Relaxed structures from a DFT study of these cases:
- a 2-atom W cluster on bare NiAl(110)
- a single W adatom on bare NiAl(110)
- a 3-atom W cluster on bare NiAl(110)
- a 4-atom W cluster on bare NiAl(110)
- a 5-atom W cluster on bare NiAl(110)
- a 6-atom W cluster on bare NiAl(110)

They can include metastable forms and reference structures, such as a clean host or a free molecule. Learned potentials proposed many of the starting structures, and made any amorphous part.

A slab (Al32Ni32W, net moment 0.2 μB), relaxed in r2SCAN+rVV10 with the first 32 atoms held:
65
Lattice="11.4299 0 0 -5.7149 8.0822 0 0 0 24.6" pbc="T T F"
Al 1.429 0 2
Al 4.286 0 2
Al 7.144 0 2
Al 10.001 0 2
Ni 0 2.021 2
Ni 2.858 2.021 2
Ni 5.715 2.021 2
Ni 8.572 2.021 2
Al -1.429 4.041 2
Al 1.429 4.041 2
Al 4.286 4.041 2
Al 7.144 4.041 2
Ni -2.858 6.062 2
Ni 0 6.062 2
Ni 2.858 6.062 2
Ni 5.715 6.062 2
Ni 0 0 4.021
Ni 2.858 0 4.021
Ni 5.715 0 4.021
Ni 8.572 0 4.021
Al -1.429 2.021 4.021
Al 1.429 2.021 4.021
Al 4.286 2.021 4.021
Al 7.144 2.021 4.021
Ni -2.858 4.041 4.021
Ni 0 4.041 4.021
Ni 2.858 4.041 4.021
Ni 5.715 4.041 4.021
Al -4.286 6.062 4.021
Al -1.429 6.062 4.021
Al 1.429 6.062 4.021
Al 4.286 6.062 4.021
Al 1.466 0 5.988
Al 4.286 0 6.013
Al 7.106 0 5.988
Ni 0.002 1.999 6.042
Ni 2.861 2.029 6.014
Ni 5.712 2.029 6.014
Ni 8.57 1.999 6.043
Al -1.429 4.027 6.025
Al 1.429 4.041 6.016
Al 7.144 4.041 6.016
Al 4.286 4.056 6.025
Ni -2.854 6.054 6.015
Ni -0.003 6.054 6.014
Ni 2.856 6.084 6.043
Ni 5.717 6.084 6.043
Al 10.001 0 6.197
Ni 2.907 0.001 7.933
Ni 5.666 0 7.933
Ni 2.836 4.032 7.925
Ni 5.737 4.032 7.925
Ni 0.021 4.051 7.925
Ni 8.551 4.051 7.925
Ni 0.309 0.001 8.084
Ni 8.263 0 8.084
Al 4.286 2.035 8.133
Al -1.428 2.109 8.123
Al -1.429 6.048 8.133
Al 4.286 5.974 8.123
Al 1.469 2.06 8.165
Al 7.104 2.06 8.165
Al -4.247 6.023 8.165
Al 1.389 6.023 8.165
W 10.001 0 9.541

A slab (Al32Ni32W), relaxed in RPBE with the first 32 atoms held:
65
Lattice="11.4299 0 0 -5.7149 8.0822 0 0 0 24.6" pbc="T T F"
Al 1.429 0 2
Al 4.286 0 2
Al 7.144 0 2
Al 10.001 0 2
Ni 0 2.021 2
Ni 2.858 2.021 2
Ni 5.715 2.021 2
Ni 8.572 2.021 2
Al -1.429 4.041 2
Al 1.429 4.041 2
Al 4.286 4.041 2
Al 7.144 4.041 2
Ni -2.858 6.062 2
Ni 0 6.062 2
Ni 2.858 6.062 2
Ni 5.715 6.062 2
Ni 0 0 4.021
Ni 2.858 0 4.021
Ni 5.715 0 4.021
Ni 8.572 0 4.021
Al -1.429 2.021 4.021
Al 1.429 2.021 4.021
Al 4.286 2.021 4.021
Al 7.144 2.021 4.021
Ni -2.858 4.041 4.021
Ni 0 4.041 4.021
Ni 2.858 4.041 4.021
Ni 5.715 4.041 4.021
Al -4.286 6.062 4.021
Al -1.429 6.062 4.021
Al 1.429 6.062 4.021
Al 4.286 6.062 4.021
Al 1.459 0 6.076
Al 4.286 0 6.093
Al 7.113 0 6.076
Ni -0.002 2 6.116
Ni 2.862 2.03 6.08
Ni 5.711 2.03 6.08
Ni 8.575 2 6.116
Al -1.429 4.025 6.099
Al 1.429 4.041 6.093
Al 7.144 4.041 6.093
Al 4.286 4.058 6.099
Ni -2.853 6.053 6.08
Ni -0.004 6.052 6.08
Ni 2.86 6.083 6.116
Ni 5.713 6.083 6.116
Al 10.001 0 6.264
Ni 2.913 0 8.084
Ni 5.66 0 8.084
Ni 0.013 4.041 8.07
Ni 2.844 4.042 8.07
Ni 5.728 4.042 8.07
Ni 8.559 4.041 8.07
Ni 0.294 0 8.258
Ni 8.279 0 8.258
Al 4.286 2.038 8.291
Al -1.429 2.073 8.283
Al 1.476 2.061 8.319
Al 7.097 2.061 8.319
Al -4.239 6.022 8.319
Al -1.429 6.045 8.291
Al 1.382 6.022 8.319
Al 4.286 6.01 8.283
W 10.001 0 9.794

A slab (Al32Ni32W2), relaxed in r2SCAN+rVV10 with the first 32 atoms held:
66
Lattice="11.4299 0 0 -5.7149 8.0822 0 0 0 24.6" pbc="T T F"
Al 1.429 0 2
Al 4.286 0 2
Al 7.144 0 2
Al 10.001 0 2
Ni 0 2.021 2
Ni 2.858 2.021 2
Ni 5.715 2.021 2
Ni 8.572 2.021 2
Al -1.429 4.041 2
Al 1.429 4.041 2
Al 4.286 4.041 2
Al 7.144 4.041 2
Ni -2.858 6.062 2
Ni 0 6.062 2
Ni 2.858 6.062 2
Ni 5.715 6.062 2
Ni 0 0 4.021
Ni 2.858 0 4.021
Ni 5.715 0 4.021
Ni 8.572 0 4.021
Al -1.429 2.021 4.021
Al 1.429 2.021 4.021
Al 4.286 2.021 4.021
Al 7.144 2.021 4.021
Ni -2.858 4.041 4.021
Ni 0 4.041 4.021
Ni 2.858 4.041 4.021
Ni 5.715 4.041 4.021
Al -4.286 6.062 4.021
Al -1.429 6.062 4.021
Al 1.429 6.062 4.021
Al 4.286 6.062 4.021
Al 4.3 0.004 6.011
Al 7.134 0.031 6.023
Ni 0.01 1.99 6.017
Ni 2.841 2.005 6.014
Al -1.38 4.026 5.991
Al 1.425 4.027 6.017
Ni -2.824 6.046 5.994
Ni 0.006 6.065 6.004
Ni 2.819 6.075 5.981
Ni 5.718 6.06 6.002
Al 10.003 0.003 6.073
Ni 5.701 2.051 6.06
Ni 8.572 2.054 6.064
Al 4.271 4.04 6.057
Al 7.125 4.035 6.128
Al -4.299 8.074 6.051
Ni 2.927 0.024 7.917
Ni 5.71 0.003 7.935
Ni 0.039 4.009 7.94
Ni 8.494 0.026 7.952
Ni -2.612 4.04 7.987
Ni 2.761 4.006 7.955
Al -4.12 6.103 7.977
Al 4.113 6.065 8.002
Al 1.404 1.968 8.148
Al 4.237 1.985 8.144
Al 10.044 1.951 8.148
Al 1.388 6.06 8.137
Ni 5.732 7.947 8.099
Al 7.098 2.039 8.152
Ni 5.442 4.009 8.239
Al -1.362 6.078 8.16
W 7.301 4.244 9.832
W 5.764 5.841 9.963

A slab (Al32Ni32W2), relaxed in RPBE with the first 32 atoms held:
66
Lattice="11.4299 0 0 -5.7149 8.0822 0 0 0 24.6" pbc="T T F"
Al 1.429 0 2
Al 4.286 0 2
Al 7.144 0 2
Al 10.001 0 2
Ni 0 2.021 2
Ni 2.858 2.021 2
Ni 5.715 2.021 2
Ni 8.572 2.021 2
Al -1.429 4.041 2
Al 1.429 4.041 2
Al 4.286 4.041 2
Al 7.144 4.041 2
Ni -2.858 6.062 2
Ni 0 6.062 2
Ni 2.858 6.062 2
Ni 5.715 6.062 2
Ni 0 0 4.021
Ni 2.858 0 4.021
Ni 5.715 0 4.021
Ni 8.572 0 4.021
Al -1.429 2.021 4.021
Al 1.429 2.021 4.021
Al 4.286 2.021 4.021
Al 7.144 2.021 4.021
Ni -2.858 4.041 4.021
Ni 0 4.041 4.021
Ni 2.858 4.041 4.021
Ni 5.715 4.041 4.021
Al -4.286 6.062 4.021
Al -1.429 6.062 4.021
Al 1.429 6.062 4.021
Al 4.286 6.062 4.021
Ni 2.835 6.076 6.046
Al 4.295 0.005 6.091
Al 7.138 0.03 6.103
Ni 0.01 2.001 6.078
Ni 2.842 2.009 6.075
Ni 5.702 2.048 6.136
Ni 8.569 2.054 6.14
Al -1.387 4.033 6.071
Al 1.428 4.035 6.097
Ni -2.84 6.049 6.069
Ni 0.007 6.071 6.069
Ni 5.715 6.067 6.054
Al -4.302 8.078 6.133
Al 10.004 0.011 6.162
Al 4.281 4.042 6.159
Al 7.123 4.037 6.192
Ni 2.909 0.013 8.066
Ni 5.715 0.015 8.085
Ni 8.492 0.04 8.109
Ni -2.629 4.043 8.13
Ni 0.039 4.018 8.086
Ni 2.756 4.014 8.111
Al -4.154 6.069 8.113
Al 4.135 6.072 8.142
Al -1.383 1.956 8.301
Al 1.4 1.972 8.3
Al 4.226 1.983 8.289
Al 7.099 2.073 8.312
Al -1.365 6.085 8.32
Al 1.391 6.071 8.295
Ni 5.738 7.963 8.289
Ni 5.436 4.005 8.469
W 7.322 4.286 10.075
W 5.769 5.905 10.192

A slab (Al32Ni32W3), relaxed in r2SCAN+rVV10 with the first 32 atoms held:
67
Lattice="11.4299 0 0 -5.7149 8.0822 0 0 0 24.6" pbc="T T F"
Al 1.429 0 2
Al 4.286 0 2
Al 7.144 0 2
Al 10.001 0 2
Ni 0 2.021 2
Ni 2.858 2.021 2
Ni 5.715 2.021 2
Ni 8.572 2.021 2
Al -1.429 4.041 2
Al 1.429 4.041 2
Al 4.286 4.041 2
Al 7.144 4.041 2
Ni -2.858 6.062 2
Ni 0 6.062 2
Ni 2.858 6.062 2
Ni 5.715 6.062 2
Ni 0 0 4.021
Ni 2.858 0 4.021
Ni 5.715 0 4.021
Ni 8.572 0 4.021
Al -1.429 2.021 4.021
Al 1.429 2.021 4.021
Al 4.286 2.021 4.021
Al 7.144 2.021 4.021
Ni -2.858 4.041 4.021
Ni 0 4.041 4.021
Ni 2.858 4.041 4.021
Ni 5.715 4.041 4.021
Al -4.286 6.062 4.021
Al -1.429 6.062 4.021
Al 1.429 6.062 4.021
Al 4.286 6.062 4.021
Al 1.424 0.007 6.041
Al 4.292 0.007 6.042
Ni -0.005 2.019 6.028
Ni 2.857 2.005 6.035
Ni 5.719 2.019 6.027
Ni 8.573 2.018 6.031
Al -1.418 4.035 6.019
Al 7.133 4.035 6.019
Ni 2.857 6.043 6.026
Ni -2.857 6.069 5.995
Ni 0.02 6.051 6.005
Ni 5.695 6.052 6.004
Al 1.437 8.076 6.035
Al 4.277 8.076 6.035
Al 1.43 4.024 6.057
Al 4.285 4.024 6.058
Ni 5.753 0.003 7.947
Ni 11.392 0.003 7.947
Ni 8.572 3.877 7.939
Ni -0.039 4.02 8.031
Ni 2.858 4.028 7.961
Ni 5.754 4.02 8.033
Al -1.372 6.096 7.996
Al 7.086 6.096 7.995
Ni 2.858 8.049 7.96
Ni -2.858 8.053 8.028
Al 1.43 6.039 8.145
Al 4.285 6.039 8.146
Al 1.43 2.009 8.153
Al 4.285 2.009 8.153
Al 7.133 1.959 8.172
Al 10.012 1.958 8.171
W -1.673 4.47 10.064
W 7.386 4.466 10.065
W -2.86 6.548 10.147

A slab (Al32Ni32W3), relaxed in r2SCAN+rVV10 with the first 32 atoms held:
67
Lattice="11.4299 0 0 -5.7149 8.0822 0 0 0 24.6" pbc="T T F"
Al 1.429 0 2
Al 4.286 0 2
Al 7.144 0 2
Al 10.001 0 2
Ni 0 2.021 2
Ni 2.858 2.021 2
Ni 5.715 2.021 2
Ni 8.572 2.021 2
Al -1.429 4.041 2
Al 1.429 4.041 2
Al 4.286 4.041 2
Al 7.144 4.041 2
Ni -2.858 6.062 2
Ni 0 6.062 2
Ni 2.858 6.062 2
Ni 5.715 6.062 2
Ni 0 0 4.021
Ni 2.858 0 4.021
Ni 5.715 0 4.021
Ni 8.572 0 4.021
Al -1.429 2.021 4.021
Al 1.429 2.021 4.021
Al 4.286 2.021 4.021
Al 7.144 2.021 4.021
Ni -2.858 4.041 4.021
Ni 0 4.041 4.021
Ni 2.858 4.041 4.021
Ni 5.715 4.041 4.021
Al -4.286 6.062 4.021
Al -1.429 6.062 4.021
Al 1.429 6.062 4.021
Al 4.286 6.062 4.021
Al 1.42 0.009 6.036
Al 10.01 0.008 6.035
Ni -0.001 2.041 6.027
Ni 2.837 2.033 6.005
Ni 5.716 2.013 5.994
Ni 8.592 2.032 6.005
Al 4.277 4.048 6.021
Al 7.155 4.047 6.018
Ni -2.863 6.066 6.028
Ni -0.001 6.078 6.035
Ni 2.863 6.064 6.029
Ni 5.716 6.066 6.031
Al -1.434 8.076 6.042
Al 1.434 8.075 6.043
Al -1.429 4.06 6.058
Al 1.427 4.06 6.058
Ni 2.819 0 7.948
Ni 5.724 4.209 7.942
Ni 2.897 8.08 7.948
Ni -0.001 0.036 7.961
Ni 5.714 0.032 8.029
Al 4.228 1.989 7.995
Al 7.202 1.987 8
Ni -0.003 4.057 7.962
Ni 2.895 4.064 8.033
Ni 8.53 4.064 8.033
Al -1.428 2.046 8.146
Al 1.427 2.046 8.147
Al -4.274 6.128 8.174
Al -1.428 6.076 8.154
Al 1.427 6.076 8.153
Al 4.276 6.124 8.173
W 5.709 1.536 10.149
W 4.524 3.617 10.064
W 6.895 3.616 10.069

A slab (Al32Ni32W3), relaxed in RPBE with the first 32 atoms held:
67
Lattice="11.4299 0 0 -5.7149 8.0822 0 0 0 24.6" pbc="T T F"
Al 1.429 0 2
Al 4.286 0 2
Al 7.144 0 2
Al 10.001 0 2
Ni 0 2.021 2
Ni 2.858 2.021 2
Ni 5.715 2.021 2
Ni 8.572 2.021 2
Al -1.429 4.041 2
Al 1.429 4.041 2
Al 4.286 4.041 2
Al 7.144 4.041 2
Ni -2.858 6.062 2
Ni 0 6.062 2
Ni 2.858 6.062 2
Ni 5.715 6.062 2
Ni 0 0 4.021
Ni 2.858 0 4.021
Ni 5.715 0 4.021
Ni 8.572 0 4.021
Al -1.429 2.021 4.021
Al 1.429 2.021 4.021
Al 4.286 2.021 4.021
Al 7.144 2.021 4.021
Ni -2.858 4.041 4.021
Ni 0 4.041 4.021
Ni 2.858 4.041 4.021
Ni 5.715 4.041 4.021
Al -4.286 6.062 4.021
Al -1.429 6.062 4.021
Al 1.429 6.062 4.021
Al 4.286 6.062 4.021
Al 1.425 0.005 6.122
Al 4.29 0.005 6.122
Ni -0.002 2.018 6.094
Ni 2.857 2.006 6.099
Ni 5.717 2.018 6.094
Ni 8.572 2.023 6.107
Al -1.415 4.035 6.098
Al 1.432 4.027 6.135
Al 4.283 4.027 6.135
Al 7.13 4.035 6.098
Ni 2.857 6.049 6.089
Ni -2.857 6.063 6.075
Ni 0.017 6.054 6.073
Ni 5.698 6.054 6.073
Al 1.436 8.079 6.115
Al 4.279 8.079 6.115
Ni 5.749 0.003 8.099
Ni 11.396 0.003 8.099
Ni 8.572 3.902 8.079
Ni 2.857 4.032 8.114
Al -1.379 6.088 8.149
Al 7.094 6.089 8.15
Ni 2.857 8.055 8.114
Ni -0.019 4.019 8.187
Ni 5.734 4.02 8.188
Ni -2.857 8.066 8.19
Al 1.433 2.01 8.304
Al 4.282 2.01 8.304
Al 7.131 1.967 8.331
Al 10.014 1.967 8.33
Al 1.431 6.044 8.301
Al 4.284 6.044 8.301
W -1.661 4.458 10.271
W 7.377 4.457 10.271
W -2.857 6.556 10.358

A slab (Al32Ni32W4), relaxed in r2SCAN+rVV10 with the first 32 atoms held:
68
Lattice="11.4299 0 0 -5.7149 8.0822 0 0 0 24.6" pbc="T T F"
Al 1.429 0 2
Al 4.286 0 2
Al 7.144 0 2
Al 10.001 0 2
Ni 0 2.021 2
Ni 2.858 2.021 2
Ni 5.715 2.021 2
Ni 8.572 2.021 2
Al -1.429 4.041 2
Al 1.429 4.041 2
Al 4.286 4.041 2
Al 7.144 4.041 2
Ni -2.858 6.062 2
Ni 0 6.062 2
Ni 2.858 6.062 2
Ni 5.715 6.062 2
Ni 0 0 4.021
Ni 2.858 0 4.021
Ni 5.715 0 4.021
Ni 8.572 0 4.021
Al -1.429 2.021 4.021
Al 1.429 2.021 4.021
Al 4.286 2.021 4.021
Al 7.144 2.021 4.021
Ni -2.858 4.041 4.021
Ni 0 4.041 4.021
Ni 2.858 4.041 4.021
Ni 5.715 4.041 4.021
Al -4.286 6.062 4.021
Al -1.429 6.062 4.021
Al 1.429 6.062 4.021
Al 4.286 6.062 4.021
Al 1.399 0 6.014
Al 4.245 -0.001 6.033
Al 7.186 0.001 6.03
Al 10.029 0.001 6.015
Ni 0.001 2.041 6.028
Ni 2.809 2.026 6.022
Ni 5.714 1.986 6.042
Ni 8.621 2.029 6.019
Ni 5.714 6.041 6.028
Ni -2.907 6.054 6.02
Ni 0.001 6.096 6.041
Ni 2.907 6.055 6.022
Al 4.301 4.019 6.05
Al 7.126 4.02 6.051
Al -1.411 4.063 6.051
Al 1.414 4.062 6.051
Ni -2.857 4.042 7.942
Ni 2.859 4.04 7.943
Ni 5.725 0 7.995
Ni 8.711 0.004 8.018
Ni 11.428 0 7.951
Ni -3.003 8.079 8.019
Al 4.144 2 8.059
Al 7.282 2.006 8.058
Ni 5.714 3.919 8.072
Ni 0 4.164 8.072
Al -1.567 6.081 8.055
Al 1.573 6.078 8.06
Al -1.375 2.068 8.167
Al 1.378 2.067 8.17
Al 4.336 6.015 8.169
Al 7.089 6.015 8.168
W 7.147 0.003 10.057
W 5.712 1.935 10.106
W 0.001 6.145 10.104
W -1.433 8.077 10.051

A slab (Al32Ni32W4), relaxed in r2SCAN+rVV10 with the first 32 atoms held:
68
Lattice="11.4299 0 0 -5.7149 8.0822 0 0 0 24.6" pbc="T T F"
Al 1.429 0 2
Al 4.286 0 2
Al 7.144 0 2
Al 10.001 0 2
Ni 0 2.021 2
Ni 2.858 2.021 2
Ni 5.715 2.021 2
Ni 8.572 2.021 2
Al -1.429 4.041 2
Al 1.429 4.041 2
Al 4.286 4.041 2
Al 7.144 4.041 2
Ni -2.858 6.062 2
Ni 0 6.062 2
Ni 2.858 6.062 2
Ni 5.715 6.062 2
Ni 0 0 4.021
Ni 2.858 0 4.021
Ni 5.715 0 4.021
Ni 8.572 0 4.021
Al -1.429 2.021 4.021
Al 1.429 2.021 4.021
Al 4.286 2.021 4.021
Al 7.144 2.021 4.021
Ni -2.858 4.041 4.021
Ni 0 4.041 4.021
Ni 2.858 4.041 4.021
Ni 5.715 4.041 4.021
Al -4.286 6.062 4.021
Al -1.429 6.062 4.021
Al 1.429 6.062 4.021
Al 4.286 6.062 4.021
Ni 0.037 2.021 5.999
Ni 2.871 2.021 6.042
Ni 5.64 2.021 5.991
Ni 8.615 2.021 5.958
Al 4.25 4.053 6.004
Al 7.168 4.052 6.037
Ni -0.001 6.065 6.026
Ni 5.714 6.059 6.026
Al -1.464 8.071 6.004
Al 1.453 8.072 6.037
Al -1.431 4.045 6.085
Al 1.438 4.055 6.053
Ni -2.859 6.04 6.056
Ni 2.856 6.085 6.056
Al -4.277 8.069 6.053
Al 4.284 8.078 6.085
Al 7.127 2.021 7.808
Ni 5.639 4.099 7.903
Ni -0.076 8.026 7.904
Al -1.33 2.021 8.009
Ni 0.059 4.048 7.974
Ni 2.881 4.055 7.974
Ni -5.656 8.076 7.974
Ni -2.834 8.069 7.975
Ni 8.564 0.037 8.148
Al 1.474 2.021 8.142
Ni 8.563 4.007 8.148
Al -1.425 6.022 8.16
Al 7.144 6.049 8.199
Al 1.43 6.075 8.199
Al 4.289 6.102 8.16
Al 4.319 2.021 8.288
W 6.33 0.746 10.065
W 8.434 2.02 10.14
W 6.331 3.297 10.064
W 6.891 2.021 12.075

A slab (Al32Ni32W4), relaxed in r2SCAN+rVV10 with the first 32 atoms held:
68
Lattice="11.4299 0 0 -5.7149 8.0822 0 0 0 24.6" pbc="T T F"
Al 1.429 0 2
Al 4.286 0 2
Al 7.144 0 2
Al 10.001 0 2
Ni 0 2.021 2
Ni 2.858 2.021 2
Ni 5.715 2.021 2
Ni 8.572 2.021 2
Al -1.429 4.041 2
Al 1.429 4.041 2
Al 4.286 4.041 2
Al 7.144 4.041 2
Ni -2.858 6.062 2
Ni 0 6.062 2
Ni 2.858 6.062 2
Ni 5.715 6.062 2
Ni 0 0 4.021
Ni 2.858 0 4.021
Ni 5.715 0 4.021
Ni 8.572 0 4.021
Al -1.429 2.021 4.021
Al 1.429 2.021 4.021
Al 4.286 2.021 4.021
Al 7.144 2.021 4.021
Ni -2.858 4.041 4.021
Ni 0 4.041 4.021
Ni 2.858 4.041 4.021
Ni 5.715 4.041 4.021
Al -4.286 6.062 4.021
Al -1.429 6.062 4.021
Al 1.429 6.062 4.021
Al 4.286 6.062 4.021
Al 1.422 0.007 6.039
Al 4.274 0.004 6.03
Al 7.156 0.004 6.03
Al 10.008 0.007 6.039
Ni 0 2.047 6.025
Ni 2.834 2.035 6.003
Ni 5.715 2.025 6.03
Ni 8.596 2.035 6.003
Al 4.257 4.05 6.011
Al 7.173 4.05 6.012
Ni -2.856 6.069 6.032
Ni 0 6.077 6.034
Ni 2.856 6.069 6.032
Ni 5.715 6.054 6.039
Al -1.43 4.062 6.061
Al 1.43 4.062 6.061
Ni 2.832 0.006 7.947
Ni 8.597 0.006 7.948
Ni 5.714 4.144 7.881
Ni 0 0.046 7.954
Ni 5.715 0.015 7.983
Al 4.21 2.003 8.027
Al 7.22 2.003 8.026
Ni 0 4.069 7.96
Al -1.428 2.057 8.141
Al 1.428 2.057 8.141
Ni 2.907 4.091 8.055
Ni 8.524 4.091 8.055
Al -4.287 6.13 8.187
Al -1.433 6.087 8.169
Al 1.433 6.087 8.169
Al 4.287 6.13 8.186
W 5.716 1.276 10.137
W 4.54 3.685 10.09
W 6.894 3.684 10.09
W 5.717 2.56 12.022

A slab (Al32Ni32W4), relaxed in RPBE with the first 32 atoms held:
68
Lattice="11.4299 0 0 -5.7149 8.0822 0 0 0 24.6" pbc="T T F"
Al 1.429 0 2
Al 4.286 0 2
Al 7.144 0 2
Al 10.001 0 2
Ni 0 2.021 2
Ni 2.858 2.021 2
Ni 5.715 2.021 2
Ni 8.572 2.021 2
Al -1.429 4.041 2
Al 1.429 4.041 2
Al 4.286 4.041 2
Al 7.144 4.041 2
Ni -2.858 6.062 2
Ni 0 6.062 2
Ni 2.858 6.062 2
Ni 5.715 6.062 2
Ni 0 0 4.021
Ni 2.858 0 4.021
Ni 5.715 0 4.021
Ni 8.572 0 4.021
Al -1.429 2.021 4.021
Al 1.429 2.021 4.021
Al 4.286 2.021 4.021
Al 7.144 2.021 4.021
Ni -2.858 4.041 4.021
Ni 0 4.041 4.021
Ni 2.858 4.041 4.021
Ni 5.715 4.041 4.021
Al -4.286 6.062 4.021
Al -1.429 6.062 4.021
Al 1.429 6.062 4.021
Al 4.286 6.062 4.021
Al 1.401 0 6.092
Al 4.247 0 6.111
Al 7.184 0 6.108
Al 10.027 0 6.092
Ni 0 2.041 6.09
Ni 2.813 2.027 6.089
Ni 5.715 1.984 6.108
Ni 8.617 2.029 6.088
Al 4.302 4.018 6.129
Al 7.127 4.019 6.13
Al -1.412 4.064 6.129
Al 1.413 4.063 6.129
Ni 5.714 6.041 6.09
Ni -2.902 6.055 6.088
Ni 0.001 6.098 6.108
Ni 2.902 6.054 6.089
Ni 11.428 0 8.094
Ni -2.857 4.043 8.089
Ni 2.859 4.04 8.089
Ni 2.709 -0.001 8.169
Ni 5.724 0 8.155
Ni 8.714 0.001 8.168
Al 4.153 1.999 8.211
Al 7.278 2.003 8.213
Ni 5.714 3.923 8.23
Ni -0.001 4.159 8.23
Al -1.562 6.084 8.21
Al 1.564 6.08 8.213
Al -1.374 2.069 8.316
Al 1.373 2.069 8.317
Al 4.341 6.014 8.316
Al 7.087 6.014 8.317
W 7.158 0.001 10.26
W 5.714 1.958 10.316
W -0.001 6.123 10.315
W -1.445 8.081 10.254

A slab (Al32Ni32W4), relaxed in RPBE with the first 32 atoms held:
68
Lattice="11.4299 0 0 -5.7149 8.0822 0 0 0 24.6" pbc="T T F"
Al 1.429 0 2
Al 4.286 0 2
Al 7.144 0 2
Al 10.001 0 2
Ni 0 2.021 2
Ni 2.858 2.021 2
Ni 5.715 2.021 2
Ni 8.572 2.021 2
Al -1.429 4.041 2
Al 1.429 4.041 2
Al 4.286 4.041 2
Al 7.144 4.041 2
Ni -2.858 6.062 2
Ni 0 6.062 2
Ni 2.858 6.062 2
Ni 5.715 6.062 2
Ni 0 0 4.021
Ni 2.858 0 4.021
Ni 5.715 0 4.021
Ni 8.572 0 4.021
Al -1.429 2.021 4.021
Al 1.429 2.021 4.021
Al 4.286 2.021 4.021
Al 7.144 2.021 4.021
Ni -2.858 4.041 4.021
Ni 0 4.041 4.021
Ni 2.858 4.041 4.021
Ni 5.715 4.041 4.021
Al -4.286 6.062 4.021
Al -1.429 6.062 4.021
Al 1.429 6.062 4.021
Al 4.286 6.062 4.021
Ni 8.606 2.021 6.007
Ni 0.026 2.021 6.06
Ni 2.866 2.021 6.104
Ni 5.661 2.021 6.063
Al 4.258 4.05 6.082
Al 1.433 4.053 6.136
Al 7.168 4.051 6.122
Ni -2.859 6.046 6.122
Ni 0 6.065 6.092
Ni 2.856 6.078 6.122
Ni 5.715 6.059 6.092
Al -4.282 8.071 6.136
Al -1.457 8.074 6.083
Al 1.453 8.073 6.122
Al -1.435 4.048 6.176
Al 4.28 8.076 6.176
Al 7.143 2.021 7.955
Al -1.346 2.021 8.133
Ni 0.057 4.045 8.135
Ni 2.882 4.049 8.124
Ni 5.643 4.094 8.053
Ni -0.072 8.03 8.054
Ni -5.658 8.079 8.135
Ni -2.833 8.075 8.124
Al 1.477 2.021 8.293
Al -1.426 6.025 8.314
Al 4.29 6.099 8.314
Ni 8.57 0.023 8.366
Ni 8.57 4.019 8.367
Al 1.431 6.072 8.363
Al 7.146 6.052 8.364
Al 4.323 2.021 8.496
W 6.349 0.742 10.278
W 6.351 3.302 10.277
W 8.473 2.021 10.351
W 6.925 2.023 12.324

A slab (Al32Ni32W5, net moment 1.7 μB), relaxed in r2SCAN+rVV10 with the first 32 atoms held:
69
Lattice="11.4299 0 0 -5.7149 8.0822 0 0 0 24.6" pbc="T T F"
Al 1.429 0 2
Al 4.286 0 2
Al 7.144 0 2
Al 10.001 0 2
Ni 0 2.021 2
Ni 2.858 2.021 2
Ni 5.715 2.021 2
Ni 8.572 2.021 2
Al -1.429 4.041 2
Al 1.429 4.041 2
Al 4.286 4.041 2
Al 7.144 4.041 2
Ni -2.858 6.062 2
Ni 0 6.062 2
Ni 2.858 6.062 2
Ni 5.715 6.062 2
Ni 0 0 4.021
Ni 2.858 0 4.021
Ni 5.715 0 4.021
Ni 8.572 0 4.021
Al -1.429 2.021 4.021
Al 1.429 2.021 4.021
Al 4.286 2.021 4.021
Al 7.144 2.021 4.021
Ni -2.858 4.041 4.021
Ni 0 4.041 4.021
Ni 2.858 4.041 4.021
Ni 5.715 4.041 4.021
Al -4.286 6.062 4.021
Al -1.429 6.062 4.021
Al 1.429 6.062 4.021
Al 4.286 6.062 4.021
Ni -0.022 2.032 6.035
Ni 2.846 2.017 5.99
Ni 5.734 2.027 5.979
Ni 8.59 2.033 6.029
Al 1.401 4.053 6.032
Al 4.281 4.067 6.019
Al 7.169 4.06 6.034
Al -4.291 8.081 6.039
Al -1.422 8.079 6.041
Al 1.429 8.078 6.036
Al 4.283 8.081 6.027
Al -1.432 4.06 6.103
Ni -2.845 6.086 6.058
Ni -0.011 6.081 6.062
Ni 2.843 6.064 6.061
Ni 5.72 6.063 6.057
Al 4.334 2.059 7.913
Ni 2.864 0.02 8.029
Ni 8.608 0.005 7.951
Ni 11.383 0.006 7.955
Al 1.394 1.965 8.039
Al 7.182 1.973 8.023
Ni 2.775 4.202 7.999
Ni 5.767 4.193 7.992
Ni 0.018 8.081 8.049
Ni 0.056 4.048 8.097
Ni 8.505 4.053 8.092
Al -1.435 2.043 8.177
Al -4.257 6.139 8.179
Al -1.429 6.052 8.193
Al 1.397 6.134 8.206
Al 4.279 6.113 8.206
W 3.082 1.439 10.134
W 6.711 3.447 10.138
W 1.77 3.523 10.112
W 4.239 3.708 10.05
W 5.703 1.331 10.215
